DFT results

Formula & Case & Method & Remark & IR intensity per cell with the field normal to the surface [km/mol] \\
\hline
amorphous SiO2 with 4.1 OH per nm² & band of the Si-O stretch of OH bonded to Si (the higher in wavenumber of 2 such; 2 modes per cell) at the reacting site before the step O-H* + O-Hf(C5H5)(NMe2)2* → (O)2Hf(C5H5)(NMe2)* + HNMe2 (earlier: HfCp(NMe2)3 binds at O-H and loses NMe2 as HNMe2), 1.5 nm² cell & r2SCAN+rVV10 & not checked against measurements; one small patch, and a learned potential made the glass & 360 \\